First-principles data

AuPdCaSi₂ (I4̄m2) by r2SCAN => ε″ (interband, 3 eV) 9.7, ε″ (interband, 5 eV) 6.5